compound; theory; remark; segregation energy from its most stable site in bulk Rh (negative if bound) [eV]
Sc diffusion along the Σ5 (310)[001] symmetric tilt grain boundary in fcc Rh; PBEsol; the same calculation in r2SCAN missed its lab check; -0.88